Computed values

crystal & system & method & remark & maximum depth reached by the incident H (zero at the highest slab atom, positive into the slab) [Å] & minimum projectile–H distance along the trajectory [Å] & minimum projectile–O distance along the trajectory [Å] & minimum projectile–Si distance along the trajectory [Å] & peak recoil kinetic energy of any single O atom in the slab [eV] & peak recoil kinetic energy of any single Si atom in the slab [eV] \\
\hline
amorphous SiO2 slab bearing 1.4 free OH groups per square nanometer & one impact of a neutral 25 eV H atom, incident along the normal, aimed at a point 0.1 Å from the highest Si atom, on a line that passes 1.28 Å from O at the top and 1.96 Å from H 0.1 Å above the top, slab at 0 K & r²SCAN molecular dynamics & the pseudopotentials make the closest collision's repulsion too low; one trajectory, not a mean; a learned potential made the glass & 0.28 & 1.98 & 1.31 & 0.71 & 1.07 & 2.64 \\